Relaxed structures from a DFT study of interstitial Fe at the Frank partial of vacancy type in Si (Fd-3m)

They can include metastable forms and reference structures, such as a clean host or a free molecule. Learned potentials proposed many of the starting structures, and made any amorphous part.

The defect in the dipole's cell (FeSi616, charge +1, net moment 3 μB), relaxed in r2SCAN:
617
Lattice="21.269 -20.057 -2.2998 19.0102 20.057 1.6686 0 0 15.3992" pbc="T T T"
Si 31.864 -7.047 -0.558
Si 34.042 -6.044 -0.59
Si 34.053 -3.65 -0.615
Si 29.594 -3.138 -0.613
Si 36.287 -2.788 -0.624
Si 23.001 -13.383 -0.362
Si 23.031 -11.031 -0.366
Si 29.717 -10.59 -0.448
Si 25.26 -10.159 -0.395
Si 25.294 -7.799 -0.394
Si 20.735 -7.307 -0.358
Si 27.482 -6.789 -0.435
Si 20.717 -4.998 -0.352
Si 27.512 -4.41 -0.421
Si 22.951 -4.312 -0.357
Si 18.576 -1.141 -0.368
Si 18.444 -17.277 -0.34
Si 20.717 -16.523 -0.348
Si 20.745 -14.173 -0.342
Si 16.188 -13.325 -0.304
Si 16.199 -10.963 -0.296
Si 18.482 -10.345 -0.33
Si 18.494 -8.027 -0.337
Si 14.017 -6.885 -0.295
Si 14.031 -4.551 -0.33
Si 16.336 -4.175 -0.344
Si 22.735 -2.049 -0.292
Si 11.761 -9.72 -0.197
Si 11.728 -7.332 -0.165
Si 24.828 -1.097 -0.213
Fe 22.767 0.338 -0.208
Si 7.361 -6.055 -0.086
Si 24.918 1.253 -0.116
Si 7.393 -3.637 -0.044
Si 9.662 -2.887 -0.049
Si 2.823 -0.381 0.041
Si 27.19 1.357 0.049
Si 7.313 0.441 0.129
Si 9.547 -0.348 0.24
Si 30.736 0.361 1.081
Si 32.972 -0.427 1.19
Si 30.739 -3.884 1.318
Si 32.918 -2.864 1.306
Si 13.173 -1.369 1.277
Si 39.708 -0.379 1.302
Si 37.461 0.396 1.278
Si 30.724 -6.315 1.368
Si 15.45 -1.138 1.435
Si 30.622 2.903 1.369
Si 32.892 3.653 1.364
Si 32.923 6.072 1.405
Si 26.373 -13.253 1.536
Si 26.401 -10.877 1.525
Si 28.579 -9.873 1.483
Si 28.617 -7.483 1.478
Si 24.127 -7.151 1.544
Si 26.309 -3.846 1.522
Si 15.423 1.127 1.53
Si 28.556 7.348 1.485
Si 28.523 9.737 1.516
Si 21.866 -17.286 1.574
Si 24.124 -16.488 1.567
Si 17.322 -14.126 1.612
Si 24.145 -14.124 1.56
Si 19.599 -13.424 1.587
Si 19.624 -11.086 1.59
Si 21.878 -10.318 1.563
Si 15.11 -10.098 1.637
Si 21.897 -7.985 1.565
Si 15.106 -7.753 1.625
Si 17.396 -7.244 1.591
Si 17.415 -4.946 1.581
Si 24.137 -4.825 1.578
Si 19.634 -4.226 1.579
Si 12.964 -3.658 1.593
Si 19.596 -1.918 1.559
Si 21.744 -1.164 1.62
Si 17.529 1.954 1.603
Si 26.267 6.901 1.612
Si 21.802 10.362 1.649
Si 24.084 10.979 1.615
Si 24.097 13.341 1.623
Si 12.837 -10.65 1.71
Si 26.05 -1.556 1.713
Si 21.66 1.192 1.716
Si 17.354 4.232 1.678
Si 23.945 4.203 1.661
Si 12.772 4.426 1.739
Si 26.253 4.565 1.651
Si 19.552 5.012 1.673
Si 19.547 7.319 1.678
Si 14.991 7.811 1.714
Si 21.785 8.044 1.658
Si 15.024 10.171 1.714
Si 17.252 11.045 1.685
Si 17.283 13.397 1.681
Si 19.539 14.188 1.661
Si 19.568 16.538 1.667
Si 21.841 17.292 1.659
Si 8.414 -7.001 1.822
Si 10.658 -6.373 1.785
Si 10.66 -3.953 1.834
Si 23.838 1.935 1.795
Si 12.801 6.804 1.753
Si 10.567 10.605 1.766
Si 3.98 -3.552 1.909
Si 6.25 -2.803 1.898
Si 3.998 2.802 1.942
Si 10.692 3.149 1.932
Si 6.233 3.663 1.934
Si 6.244 6.058 1.908
Si 8.42 7.061 1.876
Si 6.198 -0.389 2.028
Si 27.694 0.117 2.044
Si 3.961 0.408 1.978
Si 10.564 0.682 2.221
Si 29.731 -0.677 2.955
Si 12.601 -0.119 3.144
Si 34.087 0.404 3.141
Si 34.052 -3.649 3.235
Si 29.597 -3.139 3.238
Si 36.286 -2.787 3.226
Si 36.323 -0.394 3.191
Si 31.864 -7.047 3.292
Si 34.041 -6.044 3.26
Si 34.034 2.818 3.271
Si 36.305 3.567 3.26
Si 29.625 3.971 3.336
Si 31.87 7.018 3.347
Si 29.717 -10.59 3.402
Si 27.48 -6.783 3.412
Si 27.509 -4.401 3.427
Si 16.448 -1.906 3.378
Si 29.626 6.391 3.385
Si 18.443 -17.277 3.509
Si 20.717 -16.523 3.502
Si 20.745 -14.173 3.508
Si 23.001 -13.383 3.488
Si 16.188 -13.324 3.546
Si 23.031 -11.031 3.484
Si 18.482 -10.343 3.52
Si 25.261 -10.161 3.457
Si 18.496 -8.025 3.513
Si 25.296 -7.802 3.46
Si 20.735 -7.3 3.493
Si 20.725 -4.993 3.5
Si 14.032 -4.551 3.52
Si 16.337 -4.174 3.506
Si 22.921 -4.208 3.49
Si 18.591 -1.141 3.485
Si 18.52 1.157 3.534
Si 14.216 1.585 3.451
Si 25.178 7.77 3.544
Si 25.174 10.115 3.531
Si 27.448 10.667 3.459
Si 16.2 -10.962 3.554
Si 14.017 -6.885 3.555
Si 22.754 -1.924 3.56
Si 24.861 -1.112 3.644
Si 20.655 1.938 3.644
Si 27.322 3.677 3.577
Si 13.971 3.871 3.639
Si 20.652 4.247 3.591
Si 16.16 4.823 3.615
Si 22.868 4.966 3.59
Si 16.158 7.151 3.63
Si 22.888 7.264 3.578
Si 18.384 7.999 3.607
Si 18.404 10.332 3.606
Si 13.884 10.89 3.645
Si 20.658 11.101 3.58
Si 13.912 13.267 3.633
Si 20.685 13.44 3.581
Si 16.139 14.138 3.609
Si 22.962 14.141 3.557
Si 16.161 16.502 3.601
Si 18.418 17.301 3.594
Si 11.761 -9.719 3.653
Si 11.728 -7.331 3.685
Si 24.83 1.15 3.733
Si 11.667 7.498 3.691
Si 11.704 9.888 3.685
Si 7.361 -6.056 3.764
Si 7.393 -3.637 3.805
Si 9.662 -2.888 3.801
Si 9.561 6.328 3.8
Si 2.823 -0.381 3.891
Si 0.576 0.393 3.866
Si 27.11 1.388 3.891
Si 7.368 2.877 3.862
Si 9.548 3.897 3.85
Si 7.313 0.44 3.979
Si 9.548 -0.348 4.09
Si 30.742 0.363 4.933
Si 32.974 -0.426 5.042
Si 13.177 -1.369 5.125
Si 37.461 0.396 5.128
Si 30.724 -6.314 5.219
Si 30.739 -3.884 5.171
Si 32.918 -2.863 5.157
Si 39.707 -0.379 5.152
Si 30.623 2.904 5.218
Si 32.892 3.654 5.213
Si 28.579 -9.871 5.332
Si 28.616 -7.479 5.325
Si 15.456 -1.138 5.283
Si 32.924 6.072 5.255
Si 28.556 7.349 5.334
Si 21.866 -17.286 5.424
Si 24.124 -16.487 5.417
Si 24.145 -14.124 5.409
Si 19.599 -13.423 5.437
Si 26.373 -13.253 5.387
Si 19.625 -11.084 5.439
Si 26.401 -10.877 5.376
Si 21.879 -10.315 5.413
Si 21.898 -7.983 5.413
Si 17.395 -7.246 5.441
Si 24.123 -7.133 5.386
Si 17.414 -4.948 5.432
Si 24.122 -4.804 5.403
Si 19.631 -4.23 5.428
Si 26.311 -3.855 5.379
Si 12.964 -3.657 5.443
Si 19.602 -1.925 5.419
Si 15.422 1.127 5.381
Si 28.524 9.737 5.366
Si 17.322 -14.125 5.462
Si 15.11 -10.099 5.487
Si 15.105 -7.754 5.475
Si 21.743 -1.154 5.486
Si 17.528 1.952 5.459
Si 17.355 4.231 5.529
Si 23.947 4.192 5.514
Si 26.252 4.569 5.5
Si 19.555 5.007 5.522
Si 26.267 6.903 5.463
Si 19.548 7.315 5.525
Si 21.786 8.042 5.506
Si 21.802 10.36 5.499
Si 17.253 11.044 5.536
Si 24.084 10.978 5.464
Si 24.097 13.34 5.473
Si 17.283 13.397 5.531
Si 19.539 14.188 5.511
Si 19.568 16.538 5.517
Si 21.841 17.292 5.509
Si 12.836 -10.65 5.56
Si 10.659 -6.373 5.635
Si 26.07 -1.569 5.57
Si 21.702 1.144 5.552
Si 23.838 1.923 5.635
Si 12.773 4.425 5.589
Si 12.802 6.803 5.603
Si 14.991 7.81 5.564
Si 15.025 10.17 5.564
Si 10.567 10.605 5.616
Si 8.415 -7.001 5.672
Si 10.661 -3.953 5.684
Si 6.25 -2.803 5.747
Si 8.42 7.062 5.726
Si 3.98 -3.552 5.758
Si 3.961 0.408 5.828
Si 3.998 2.802 5.792
Si 10.692 3.149 5.782
Si 6.233 3.663 5.784
Si 6.243 6.059 5.758
Si 6.198 -0.389 5.877
Si 27.683 0.136 5.873
Si 10.566 0.681 6.071
Si 29.719 -0.667 6.797
Si 36.323 -0.393 7.041
Si 12.604 -0.12 6.994
Si 34.088 0.404 6.992
Si 31.864 -7.047 7.143
Si 34.041 -6.044 7.11
Si 34.052 -3.649 7.085
Si 29.592 -3.134 7.086
Si 36.287 -2.787 7.076
Si 34.035 2.818 7.121
Si 36.305 3.568 7.11
Si 16.448 -1.904 7.229
Si 29.625 3.971 7.185
Si 29.627 6.39 7.234
Si 31.87 7.018 7.196
Si 23.001 -13.382 7.337
Si 23.031 -11.03 7.333
Si 29.716 -10.587 7.251
Si 25.258 -10.153 7.304
Si 25.29 -7.792 7.304
Si 20.735 -7.301 7.342
Si 27.481 -6.788 7.265
Si 20.726 -4.995 7.348
Si 27.512 -4.411 7.279
Si 22.926 -4.219 7.34
Si 18.589 -1.138 7.334
Si 14.218 1.584 7.303
Si 27.448 10.667 7.309
Si 18.444 -17.277 7.359
Si 20.717 -16.523 7.351
Si 20.745 -14.173 7.357
Si 16.188 -13.325 7.395
Si 16.2 -10.963 7.404
Si 18.482 -10.344 7.369
Si 18.496 -8.026 7.363
Si 14.017 -6.885 7.405
Si 14.032 -4.551 7.37
Si 16.337 -4.173 7.356
Si 22.752 -1.941 7.413
Si 18.535 1.161 7.384
Si 27.322 3.675 7.425
Si 20.651 4.246 7.443
Si 22.868 4.965 7.437
Si 22.889 7.263 7.427
Si 25.178 7.771 7.394
Si 25.175 10.116 7.381
Si 20.658 11.1 7.429
Si 20.685 13.439 7.431
Si 22.962 14.14 7.406
Si 18.418 17.301 7.444
Si 11.761 -9.72 7.503
Si 11.728 -7.331 7.534
Si 24.856 -1.11 7.484
Si 20.673 1.941 7.452
Si 13.972 3.87 7.489
Si 16.16 4.823 7.464
Si 16.159 7.15 7.481
Si 11.666 7.498 7.54
Si 18.386 7.995 7.456
Si 11.704 9.888 7.535
Si 18.405 10.328 7.455
Si 13.884 10.89 7.494
Si 13.912 13.267 7.482
Si 16.139 14.139 7.459
Si 16.161 16.502 7.451
Si 7.361 -6.056 7.614
Si 24.834 1.154 7.58
Si 9.561 6.329 7.65
Si 7.394 -3.637 7.655
Si 9.663 -2.888 7.651
Si 2.823 -0.381 7.74
Si 0.576 0.394 7.716
Si 27.11 1.387 7.74
Si 7.368 2.877 7.712
Si 9.548 3.897 7.7
Si 7.314 0.44 7.828
Si 9.548 -0.348 7.939
Si 30.737 0.365 8.778
Si 32.971 -0.426 8.89
Si 30.736 -3.881 9.018
Si 32.917 -2.862 9.006
Si 13.176 -1.369 8.976
Si 39.708 -0.379 9.002
Si 37.461 0.396 8.978
Si 30.723 -6.312 9.068
Si 15.454 -1.139 9.134
Si 30.622 2.904 9.067
Si 32.891 3.653 9.063
Si 32.923 6.072 9.105
Si 26.373 -13.253 9.234
Si 26.401 -10.876 9.221
Si 28.579 -9.872 9.183
Si 28.616 -7.48 9.178
Si 24.123 -7.135 9.239
Si 26.311 -3.857 9.228
Si 15.428 1.126 9.233
Si 28.556 7.348 9.184
Si 28.523 9.736 9.216
Si 21.866 -17.286 9.274
Si 24.124 -16.487 9.267
Si 17.322 -14.125 9.312
Si 24.145 -14.124 9.259
Si 19.599 -13.424 9.287
Si 19.625 -11.085 9.289
Si 21.879 -10.316 9.263
Si 15.109 -10.1 9.337
Si 21.897 -7.983 9.262
Si 15.105 -7.755 9.324
Si 17.394 -7.247 9.29
Si 17.413 -4.949 9.281
Si 24.122 -4.807 9.255
Si 19.631 -4.231 9.275
Si 12.964 -3.658 9.293
Si 19.601 -1.925 9.267
Si 21.742 -1.154 9.332
Si 17.535 1.952 9.305
Si 26.252 4.567 9.349
Si 26.267 6.902 9.313
Si 21.802 10.36 9.348
Si 24.084 10.978 9.314
Si 24.097 13.34 9.323
Si 12.836 -10.651 9.409
Si 26.072 -1.57 9.406
Si 21.698 1.144 9.374
Si 17.355 4.23 9.38
Si 23.947 4.192 9.362
Si 12.773 4.426 9.438
Si 19.555 5.006 9.371
Si 19.549 7.314 9.378
Si 14.991 7.811 9.413
Si 21.787 8.042 9.355
Si 15.025 10.17 9.413
Si 17.253 11.044 9.384
Si 17.283 13.397 9.38
Si 19.539 14.188 9.36
Si 19.568 16.538 9.366
Si 21.841 17.292 9.359
Si 8.415 -7.001 9.522
Si 10.659 -6.373 9.485
Si 10.661 -3.953 9.534
Si 23.832 1.923 9.479
Si 12.801 6.803 9.452
Si 10.567 10.605 9.466
Si 3.98 -3.552 9.608
Si 6.25 -2.803 9.597
Si 3.998 2.802 9.642
Si 10.692 3.149 9.631
Si 6.233 3.663 9.633
Si 6.244 6.057 9.608
Si 8.42 7.063 9.575
Si 6.198 -0.389 9.727
Si 27.683 0.136 9.721
Si 3.962 0.408 9.677
Si 10.564 0.682 9.92
Si 29.719 -0.665 10.647
Si 12.601 -0.119 10.841
Si 34.086 0.404 10.841
Si 34.052 -3.649 10.934
Si 29.592 -3.132 10.937
Si 36.286 -2.787 10.926
Si 36.322 -0.394 10.891
Si 31.864 -7.046 10.991
Si 34.041 -6.044 10.959
Si 34.034 2.818 10.971
Si 36.305 3.568 10.959
Si 29.624 3.968 11.034
Si 31.869 7.017 11.046
Si 29.717 -10.59 11.101
Si 25.295 -7.802 11.15
Si 27.481 -6.785 11.117
Si 27.51 -4.404 11.13
Si 16.447 -1.905 11.08
Si 14.216 1.585 11.149
Si 29.625 6.389 11.083
Si 18.444 -17.277 11.209
Si 20.717 -16.523 11.201
Si 20.745 -14.173 11.207
Si 23.001 -13.383 11.187
Si 16.188 -13.325 11.245
Si 23.031 -11.031 11.182
Si 18.481 -10.344 11.219
Si 25.26 -10.16 11.152
Si 18.495 -8.026 11.212
Si 20.734 -7.301 11.191
Si 20.724 -4.995 11.196
Si 14.032 -4.551 11.22
Si 16.338 -4.174 11.205
Si 22.921 -4.214 11.188
Si 18.589 -1.14 11.181
Si 18.531 1.159 11.238
Si 25.178 7.77 11.243
Si 25.175 10.115 11.231
Si 27.448 10.667 11.158
Si 16.199 -10.963 11.253
Si 14.017 -6.886 11.255
Si 22.754 -1.932 11.263
Si 24.86 -1.117 11.321
Si 20.671 1.94 11.275
Si 27.32 3.672 11.275
Si 13.971 3.871 11.338
Si 20.651 4.249 11.296
Si 16.16 4.824 11.314
Si 22.867 4.967 11.284
Si 16.158 7.151 11.33
Si 22.888 7.265 11.277
Si 18.384 7.999 11.305
Si 18.404 10.331 11.304
Si 13.884 10.89 11.344
Si 20.658 11.101 11.278
Si 13.912 13.267 11.332
Si 20.685 13.439 11.28
Si 16.139 14.138 11.308
Si 22.962 14.141 11.256
Si 16.161 16.502 11.301
Si 18.418 17.301 11.294
Si 11.761 -9.72 11.352
Si 11.728 -7.332 11.384
Si 24.823 1.145 11.418
Si 11.666 7.498 11.39
Si 11.704 9.888 11.385
Si 7.361 -6.056 11.463
Si 7.393 -3.637 11.505
Si 9.662 -2.887 11.501
Si 9.548 3.897 11.549
Si 9.561 6.329 11.499
Si 2.823 -0.381 11.59
Si 0.577 0.394 11.566
Si 27.1 1.383 11.586
Si 7.368 2.877 11.561
Si 7.313 0.44 11.678
Si 9.548 -0.348 11.789
Si 30.738 0.365 12.628
Si 32.972 -0.426 12.741
Si 13.172 -1.368 12.824
Si 37.461 0.396 12.827
Si 30.724 -6.314 12.918
Si 30.737 -3.882 12.866
Si 32.918 -2.863 12.856
Si 39.707 -0.379 12.851
Si 30.623 2.904 12.917
Si 32.892 3.653 12.913
Si 28.579 -9.873 13.032
Si 28.618 -7.483 13.027
Si 15.449 -1.138 12.981
Si 32.923 6.072 12.954
Si 28.556 7.347 13.033
Si 21.866 -17.286 13.123
Si 24.124 -16.488 13.117
Si 24.145 -14.124 13.109
Si 19.599 -13.425 13.137
Si 26.373 -13.253 13.085
Si 19.624 -11.086 13.138
Si 26.401 -10.877 13.073
Si 21.878 -10.319 13.112
Si 21.896 -7.986 13.11
Si 17.396 -7.245 13.14
Si 24.126 -7.152 13.083
Si 17.415 -4.947 13.132
Si 24.134 -4.826 13.084
Si 19.634 -4.227 13.123
Si 26.309 -3.854 13.083
Si 12.963 -3.657 13.142
Si 19.594 -1.919 13.122
Si 15.421 1.127 13.08
Si 28.523 9.736 13.066
Si 17.322 -14.126 13.162
Si 15.109 -10.099 13.186
Si 15.105 -7.754 13.174
Si 21.744 -1.172 13.194
Si 21.679 1.172 13.221
Si 17.526 1.954 13.153
Si 17.354 4.232 13.23
Si 23.941 4.205 13.215
Si 26.25 4.565 13.197
Si 19.553 5.012 13.22
Si 26.266 6.901 13.163
Si 19.546 7.319 13.225
Si 21.785 8.044 13.204
Si 21.802 10.362 13.198
Si 17.253 11.045 13.235
Si 24.084 10.979 13.164
Si 24.097 13.341 13.172
Si 17.283 13.397 13.23
Si 19.539 14.188 13.21
Si 19.568 16.538 13.216
Si 21.841 17.292 13.208
Si 12.835 -10.651 13.259
Si 10.659 -6.373 13.334
Si 26.038 -1.566 13.266
Si 23.864 1.934 13.329
Si 12.772 4.426 13.287
Si 12.801 6.804 13.302
Si 14.991 7.811 13.263
Si 15.024 10.171 13.263
Si 10.567 10.605 13.316
Si 8.415 -7 13.372
Si 10.66 -3.953 13.384
Si 6.25 -2.803 13.447
Si 8.42 7.062 13.425
Si 3.98 -3.552 13.458
Si 3.962 0.408 13.527
Si 3.998 2.802 13.492
Si 10.691 3.149 13.481
Si 6.233 3.664 13.483
Si 6.243 6.059 13.457
Si 6.198 -0.389 13.577
Si 27.681 0.113 13.556
Si 10.564 0.682 13.771
Si 29.722 -0.673 14.494
Si 36.323 -0.394 14.741
Si 12.601 -0.12 14.693
Si 34.086 0.404 14.691
Si 34.035 2.818 14.821
Si 36.305 3.567 14.809
Si 16.436 -1.905 14.928
Si 29.624 3.968 14.884
Si 29.623 6.389 14.934
Si 31.869 7.016 14.896
Si 14.215 1.585 15
Si 27.449 10.668 15.008
Si 18.521 1.154 15.08
Si 27.317 3.667 15.125
Si 20.656 4.268 15.143
Si 22.871 4.977 15.139
Si 22.889 7.273 15.127
Si 25.18 7.773 15.093
Si 25.175 10.118 15.081
Si 20.658 11.101 15.129
Si 20.685 13.439 15.13
Si 22.962 14.141 15.106
Si 18.418 17.301 15.144
Si 20.646 1.967 15.154
Si 13.97 3.871 15.188
Si 16.158 4.824 15.164
Si 16.158 7.152 15.18
Si 11.666 7.498 15.239
Si 18.384 7.998 15.156
Si 11.704 9.888 15.234
Si 18.404 10.331 15.155
Si 13.884 10.89 15.194
Si 13.912 13.267 15.182
Si 16.139 14.139 15.158
Si 16.161 16.502 15.15
Si 9.561 6.329 15.349
Si 0.577 0.393 15.416
Si 7.367 2.877 15.411
Si 9.548 3.897 15.399
